DFT results

* MoSiV (space group P6̄2m), (101̄0)-oriented surface, 17.2 Å film: HSE06 (remark: doubtful: it includes the strain energy of another functional's geometry) γ_surf 2.65 J/m^2
* TaO₂ (tantalum(IV) oxide) (space group I4₁/a), (1 1 0)-oriented surface, 10.2 Å film: PBEsol γ_surf 1.00 J/m^2
* chromium gallium carbide MAX phase, Hg dopant on a Ga site, 1 in 8: mBEEF (remark: doubtful: it includes the strain energy of another functional's geometry) substitutional energy -0.45 eV
* BiTaO₄ (bismuth orthotantalate) (space group Cm), (0 1 0)-oriented surface, 3.9 Å film: HISS valence band maximum below the vacuum level 8.02 eV
* O₆Ta₂V (space group C2/m): PBEsol+DMFT max. long-lived d moment (PM state) 2.954 μB, largest instantaneous d-shell magnetic moment 3.018 μB
* BaLaZn4 (space group P6/mmm): r2SCAN near-Fermi-level density of states (DOS, window half-width ≈ 0.4 eV) 0.723 states/eV per atom
* cubic double perovskite CrNbO₆Sr₂: PBEsol (remark: not the ground state) cell volume per atom 12.1 A^3/atom
* HfO₈RuW₂ (space group Cmm2), (0 1 0)-oriented surface, 3.4 Å film: PBEsol WF 6.51 eV